Relaxed structures from a DFT study of an As vacancy near the interface of Al2O3 on Ga-terminated GaAs(001)

They can include metastable forms and reference structures, such as a clean host or a free molecule. Learned potentials proposed many of the starting structures, and made any amorphous part.

A periodic cell (Al112As95Ga112H4O190, charge +2, net moment 1 μB), relaxed in HSE06:
513
Lattice="11.3358 11.3358 0 -11.3358 11.3358 0 -0.0466 0.1965 31.2178" pbc="T T T"
Ga 8.664 8.698 0.147
O 1.771 4.128 0.213
Ga -2.672 8.695 0.161
Ga -8.77 8.831 0.234
Ga 2.578 8.822 0.208
O 1.737 15.427 0.229
Ga 0.132 11.25 0.31
Ga -11.206 11.261 0.313
Ga -3.178 14.092 0.254
Ga 8.166 14.083 0.261
Ga -5.546 16.85 0.314
Ga 5.795 16.843 0.341
Ga -6.081 11.816 0.486
Ga 5.262 11.811 0.461
Ga 2.865 14.237 0.946
Ga 2.864 2.923 0.959
As -1.522 4.299 1.387
As -1.526 15.634 1.385
As 1.261 7.159 1.465
As -4.274 7.273 1.497
As 7.064 7.271 1.48
As 1.25 18.494 1.473
As -7.244 10.067 1.712
As -1.443 10.055 1.742
As 4.1 10.06 1.687
As 9.888 10.057 1.733
As 1.34 1.353 1.905
As 1.342 12.674 1.903
As -4.376 12.805 1.873
As 6.954 12.798 1.867
As 4.37 4.45 1.956
As 4.358 15.772 1.957
Ga -2.878 5.745 2.92
Ga -2.88 17.08 2.912
Ga -0.121 2.973 2.989
Ga 2.689 5.851 3.026
Ga -0.037 8.534 3.049
Ga -5.734 8.615 3.008
Ga 5.607 8.612 2.989
Ga -0.116 14.305 2.982
Ga 2.682 17.181 3.033
Ga -0.047 19.873 3.05
Ga -2.889 11.385 3.19
Ga 8.442 11.381 3.184
Ga 2.785 11.349 3.284
Ga -8.557 11.365 3.297
Ga -5.637 14.308 3.327
Ga 5.694 14.3 3.327
As 1.326 4.358 4.447
As -1.487 7.129 4.446
As -1.493 18.462 4.444
As -1.499 1.565 4.502
As -7.182 7.227 4.466
As 4.159 7.235 4.454
As -4.337 9.969 4.536
As 6.993 9.961 4.527
As -1.491 12.902 4.507
As 1.319 15.687 4.454
As -4.208 4.433 4.569
As 1.324 9.927 4.58
As 4.199 12.843 4.612
As -7.134 12.856 4.616
As -4.203 15.774 4.568
As 1.314 21.268 4.579
Ga 2.731 2.957 5.932
Ga -5.753 5.799 5.899
Ga -0.069 5.753 5.901
Ga 5.585 5.81 5.884
Ga -2.89 8.542 5.908
Ga 8.438 8.538 5.903
Ga -0.077 11.437 5.909
Ga 11.249 11.44 5.906
Ga 2.73 14.281 5.934
Ga -0.08 17.088 5.906
Ga -2.867 2.954 5.972
Ga 2.786 8.58 5.971
Ga -5.713 11.423 5.984
Ga 5.623 11.414 5.977
Ga -2.866 14.293 5.974
Ga 2.771 19.916 5.972
As 1.332 1.508 7.349
As 4.189 4.372 7.321
As -1.478 9.999 7.328
As 9.841 9.999 7.317
As 4.177 15.693 7.333
As -1.455 4.355 7.378
As -4.333 7.182 7.358
As 1.348 7.161 7.355
As 7.002 7.173 7.36
As -7.158 10.014 7.374
As 4.188 10.011 7.384
As 1.336 12.835 7.363
As -4.298 12.871 7.374
As 7.035 12.861 7.366
As -1.466 15.693 7.389
As 1.334 18.496 7.357
Ga -2.879 11.421 8.748
Ga 8.458 11.425 8.746
Ga -0.071 2.917 8.78
Ga -2.904 5.761 8.762
Ga 2.776 5.761 8.752
Ga -5.748 8.6 8.779
Ga -0.049 8.603 8.773
Ga 5.614 8.607 8.781
Ga -8.58 11.43 8.775
Ga 2.768 11.424 8.789
Ga -0.078 14.248 8.783
Ga -5.746 14.29 8.768
Ga 5.591 14.268 8.768
Ga -2.923 17.089 8.786
Ga 2.759 17.092 8.761
Ga -0.076 19.943 8.766
As 1.371 4.34 10.162
As -1.492 7.196 10.185
As 4.175 7.195 10.193
As -4.316 10.034 10.153
As 7.047 10.023 10.18
As -7.147 12.845 10.18
As -1.486 12.819 10.207
As 4.189 12.829 10.211
As 9.853 12.821 10.204
As -4.331 15.681 10.242
As 1.33 15.681 10.165
As 7.006 15.697 10.193
As -1.513 18.528 10.191
As 4.154 18.524 10.185
As 1.35 21.341 10.216
As 1.375 10.001 10.255
Ga -0.04 5.765 11.546
Ga -0.043 0.108 11.64
Ga 2.744 2.903 11.571
Ga 5.573 5.812 11.62
Ga -2.947 8.607 11.575
Ga 8.454 8.648 11.623
Ga -5.713 11.43 11.593
Ga -0.059 11.431 11.647
Ga 5.675 11.432 11.607
Ga -2.932 14.194 11.638
Ga 8.416 14.249 11.581
Ga 2.732 14.266 11.559
Ga -0.086 17.102 11.578
Ga 5.586 17.137 11.595
Ga 2.8 8.564 11.683
Ga 2.743 19.901 11.657
As -1.427 4.32 12.938
As 4.114 15.711 12.936
As 4.186 4.318 12.979
As -4.376 7.258 13.029
As -7.091 9.99 12.994
As -1.523 9.987 13.011
As 1.373 12.87 13.039
As -1.509 15.671 12.965
As 1.373 1.534 13.068
As 1.333 7.158 13.104
As 7.036 7.218 13.067
As 4.303 9.992 13.114
As -4.361 12.81 13.099
As 6.988 12.881 13.068
As 1.287 18.468 13.06
As -1.438 21.322 13.076
Ga -2.887 5.753 14.214
Ga 2.541 5.426 14.322
Ga -8.469 11.413 14.382
Ga 8.536 11.522 14.385
Ga -0.088 14.326 14.431
Ga 5.445 14.327 14.385
Ga 2.743 17.048 14.447
Ga -0.028 3.016 14.469
Ga -0.19 8.559 14.46
Ga -2.941 11.323 14.487
Ga 2.904 11.551 14.454
Ga -5.744 14.339 14.489
Ga -2.954 16.958 14.462
Ga -5.821 8.597 14.586
As 5.811 8.696 14.62
Ga -0.093 19.858 14.564
As -4.383 4.462 15.568
As 1.34 10.103 15.622
As -1.572 7.024 15.841
As -9.77 9.92 15.775
As -1.579 12.909 15.773
As -1.424 1.565 15.864
As -7.171 12.87 15.859
As -4.64 15.974 15.867
As -1.571 18.348 15.927
As 3.972 18.533 15.899
As 4.064 13.054 16
As 1.318 15.663 15.951
As 1.396 4.297 16.108
As -4.285 9.942 16.073
Ga 7.309 10.094 16.093
H 4.043 6.333 16.398
Ga 4.945 7.522 16.862
Ga 8.194 14.287 16.906
Ga -3.236 14.353 16.864
Ga -11.057 11.532 16.977
Ga 0.056 11.644 16.991
Ga 5.865 11.823 17.088
Ga 5.57 17.145 17.055
Ga -5.521 11.727 17.245
Ga -3.229 8.028 17.337
Ga 0.094 6.016 17.35
Ga 0.136 17.314 17.361
Ga -3.177 19.538 17.445
Ga 2.088 9.037 17.61
Ga -8.664 13.885 17.558
Ga 2.306 14.101 17.609
Ga 2.64 19.919 17.713
O 0.7 7.785 17.926
O 3.869 8.649 17.919
O -4.331 13.088 17.87
O 6.948 13.2 17.904
O 0.905 19.014 17.933
O -4.714 7.121 17.974
H 5.003 16.036 18.027
O 6.359 7.562 18.089
O -9.944 12.55 18.17
O 1.202 12.607 18.187
O -0.244 10.452 18.423
O -0.131 21.76 18.444
O -2.662 3.751 18.473
O -2.583 14.979 18.454
O -7.014 8.398 18.639
O 4.864 11.153 18.57
O 3.494 3.661 18.707
O -6.551 11.271 18.72
Al -0.213 20.051 18.836
O -2.06 8.045 18.888
Al -0.446 8.767 18.855
O -0.052 16.383 18.949
O -1.899 19.375 18.912
O -0.13 5.148 18.972
O 2.813 15.208 19.012
O -8.986 9.963 19.224
O 2.223 10.086 19.217
Al 3.983 9.765 19.432
Al -10.161 11.287 19.537
Al -3.731 13.706 19.462
Al 7.54 13.795 19.514
Al -5.556 7.607 19.557
Al 1.007 11.378 19.587
Al -1.354 3.9 19.694
Al -1.265 15.158 19.677
Al -7.278 9.745 19.799
Al 5.937 7.581 19.877
Al 5.29 12.036 19.996
O -4.865 15.043 20.061
O 6.367 15.103 20.118
Al -6.798 15.271 20.084
Al 4.384 15.346 20.067
O 4.975 5.883 20.233
Al -6.105 12.123 20.159
Al 1.401 16.063 20.155
O 4.91 17.363 20.208
O -2.177 2.309 20.276
O 0.366 3.225 20.345
Al 1.197 4.867 20.282
O 1.808 6.657 20.301
O -4.39 12.067 20.32
O 6.979 12.079 20.287
O -2.163 13.589 20.289
O 1.893 17.905 20.31
O -4.051 6.907 20.437
O -5.27 9.315 20.432
O 0.364 14.47 20.377
O -3.876 18.151 20.412
O 6.305 9.32 20.455
Al -2.537 7.703 20.627
O 4.205 8.261 20.59
O -0.108 8.639 20.598
O 4.377 13.454 20.565
Al -2.383 19.044 20.628
O 0.029 19.928 20.609
Al -4.154 5.2 20.833
O -0.456 11.284 20.801
O 10.939 11.303 20.79
Al -3.999 16.428 20.811
O -2.332 4.916 20.887
Al 3.46 6.571 20.906
O -6.903 13.551 20.852
O -2.217 16.161 20.894
O 4.299 10.879 21.008
O -9.442 12.232 20.966
O 1.847 12.221 21.017
O 2.942 4.615 21.134
O -2.639 9.375 21.148
Al 3.477 18.003 21.053
O -7.466 8.412 21.159
O 8.83 9.37 21.206
Al -4.027 10.503 21.224
Al 7.444 10.53 21.226
O -7.049 10.992 21.204
Al 9.761 12.477 21.344
O 3.112 15.937 21.285
Al 0.487 7.141 21.433
Al -1.593 12.474 21.403
Al 0.59 18.382 21.442
Al 0.912 2.195 21.632
Al -0.998 9.832 21.647
Al -0.834 21.146 21.619
O 0.227 5.355 21.709
Al 3.45 12.394 21.678
Al 0.921 13.555 21.732
O 0.367 16.59 21.701
Al -7.941 12.489 21.859
Al 5.083 9.323 22.036
O -1.387 18.427 22.044
O -1.502 7.157 22.069
O 8.585 11.632 22.236
Al -6.324 9.262 22.273
O -2.753 11.563 22.257
Al -1.43 5.287 22.44
Al -1.291 16.556 22.418
O -4.548 16.507 22.502
O -0.559 1.898 22.592
O -4.58 5.215 22.556
O 3.551 6.648 22.734
O -0.559 13.177 22.658
O 2.175 2.704 22.793
O 6.476 10.359 22.81
Al 2.935 4.412 22.936
O 6.043 7.889 22.894
O -4.871 10.325 22.863
O 2.134 14.118 22.877
O 3.537 17.873 22.918
O 1.008 7.703 23.012
O 1.057 19.01 23.045
O -5.299 7.872 23.061
Al 2.968 15.813 23.052
Al 5.382 6.199 23.213
O -2.343 3.862 23.336
Al -5.956 6.182 23.349
O 3.667 9.396 23.297
O 4.025 12.137 23.319
O -4.652 13.426 23.281
O 6.664 13.447 23.255
O -2.3 15.17 23.348
O -0.543 21.042 23.347
O -0.602 9.699 23.355
O -7.348 12.138 23.48
Al -4.086 15.111 23.514
Al 7.199 15.128 23.534
O -6.748 15.764 23.491
O -7.632 9.381 23.617
O 4.63 15.718 23.617
Al 2.627 7.933 23.723
Al -3.665 11.679 23.784
Al 7.663 11.708 23.761
Al 2.649 19.225 23.819
Al -0.713 7.627 23.863
Al -0.675 18.938 23.856
Al -1.496 2.466 23.993
O -0.741 5.836 24.047
Al 7.112 8.891 24.011
Al -1.482 13.781 24.047
O -0.689 17.144 24.048
Al -4.206 8.866 24.114
Al 5.311 12.927 24.235
Al 3.098 10.871 24.317
O -9.849 12.027 24.28
O 1.524 11.996 24.252
Al -5.997 12.915 24.28
O 2.037 4.43 24.494
O 8.236 10.188 24.535
Al 0.414 10.648 24.482
Al -8.255 10.876 24.489
Al 0.388 22.006 24.515
Al 1.532 2.565 24.609
O -3.088 10.184 24.591
Al 1.544 13.922 24.632
O 2.037 15.794 24.599
O -2.546 7.814 24.707
O -2.541 19.149 24.65
O 8.764 12.741 24.84
O -0.18 3.094 24.946
O 1.831 9.633 24.912
O -2.567 12.716 24.866
O 5.279 6.31 24.963
O -0.17 14.416 24.993
O -6.059 6.28 25.095
O -9.568 9.711 25.076
O -4.567 15.543 25.135
O -4.907 11.829 25.232
O 6.424 11.847 25.195
O 6.782 15.528 25.182
Al -6.37 15.812 25.293
Al -0.49 4.804 25.41
O 2.349 7.168 25.395
O -6.713 14.003 25.433
O 4.606 13.957 25.449
Al 4.975 15.774 25.406
Al -0.466 16.134 25.429
O 6.074 8.956 25.534
Al -1.835 9.392 25.52
O 2.322 18.521 25.499
Al -1.869 20.718 25.487
O -0.285 8.194 25.568
O -5.228 8.954 25.64
O -0.313 19.513 25.583
O -0.684 10.772 25.841
O 10.58 10.784 25.83
O 3.998 11.361 25.811
O -7.335 11.408 25.948
Al 2.247 5.451 25.96
Al 2.243 16.8 26.058
Al 1.376 8.449 26.181
O -1.96 5.126 26.348
Al 5.831 7.328 26.258
Al 5.653 10.521 26.328
O -1.964 16.458 26.331
Al 1.33 19.8 26.261
O 2.02 2.315 26.369
Al -5.5 7.329 26.353
Al -5.685 10.522 26.393
Al -3.541 12.481 26.441
Al 7.789 12.493 26.419
O 2.01 13.6 26.374
Al -2.395 7.102 26.522
Al 3.677 13.004 26.549
Al -2.394 18.43 26.485
O 3.775 4.884 26.573
Al -7.632 13.09 26.585
Al -3.753 4.566 26.73
O 0.64 5.238 26.697
Al -3.766 15.903 26.691
O 3.757 16.189 26.664
O -4.026 17.835 26.74
O -4.012 6.502 26.819
O 0.616 16.573 26.762
O -3.422 14.121 27.035
O 7.915 14.117 27.047
O -2.448 8.913 27.107
O -2.483 20.237 27.076
O 4.618 7.238 27.53
O -6.728 7.237 27.602
Al -0.794 11.083 27.573
Al 10.527 11.088 27.557
O -4.656 11.493 27.625
O 6.686 11.474 27.584
O 2.091 9.023 27.702
Al 0.854 2.303 27.77
O 4.817 9.842 27.791
O -2.261 12.016 27.8
O 9.068 12.026 27.805
Al 0.851 13.63 27.779
O -5.282 15.868 27.798
O 6.044 15.859 27.819
O 2.085 20.347 27.782
O -6.512 9.842 27.858
O -0.669 3.169 27.984
O -1.401 6.912 27.999
O -10.648 11.894 28.015
O 0.698 11.889 28.04
O -0.67 14.494 27.996
O -1.428 18.248 27.987
Al -0.962 5.169 28.107
Al -0.959 16.511 28.107
Al 4.518 5.544 28.217
O -6.986 13.03 28.199
O 4.341 12.972 28.155
Al 3.743 8.535 28.345
Al 4.502 16.876 28.274
Al -2.328 2.654 28.431
Al -7.591 8.541 28.412
Al -2.332 14.001 28.428
O -0.321 9.695 28.524
O -0.337 21.03 28.497
Al 4.834 11.296 28.746
Al -1.694 19.883 28.749
O -2.718 4.511 28.755
Al -1.67 8.546 28.774
Al -6.511 11.327 28.767
O -2.713 15.85 28.756
Al 1.431 10.343 28.91
Al -9.917 10.361 28.915
O 3.022 5.386 29.03
O 1.858 2.845 29.107
O 1.873 14.178 29.101
O 3.007 16.744 29.095
Al -3.648 11.457 29.228
Al 7.693 11.453 29.2
Al -4.394 4.859 29.304
O -8.318 11.309 29.276
O 3.031 11.28 29.271
Al -4.391 16.2 29.286
Al 3.142 13.045 29.491
Al -8.2 13.067 29.517
O 0.096 5.347 29.57
O 0.085 16.684 29.581
O -5.666 6.023 29.747
O 5.671 6.037 29.718
O -2.914 9.845 29.721
O 8.418 9.839 29.699
Al 1.722 4.593 29.754
Al 1.704 15.919 29.775
O -3.053 13.188 29.875
O 8.286 13.185 29.879
O 3.492 8.49 30.018
O -7.805 8.492 30.089
O 6.008 11.446 30.057
O -5.336 11.46 30.084
H -0.568 0.969 30.398
H -0.576 12.296 30.403
O -1.552 7.722 30.472
O -1.557 19.062 30.458
O 1.184 10.149 30.696
O 1.175 21.49 30.697
O -4.435 15.575 30.922
O 6.912 15.573 30.939
O -7.403 13.315 31.043
O 3.942 13.308 31.015
Ga -0.471 6.256 31.132
Ga -0.485 17.601 31.132
